Calculated properties

According to HSE06, the fluorine-on-oxygen substitutional defect in InGaZnO4 (amorphous, 3 K/ps cooling) (oxygen site, original nearest neighbors: Ga 1.82 Å, Zn 1.91 Å, In 2.07 Å) (remark: a learned potential made the glass; not checked against measurements; one site in one model) has a Fermi level, counted upwards from the conduction band minimum, at which the ion takes two electrons and parts into a neutral O vacancy and a distant ion (charge +1) of 0.56 eV.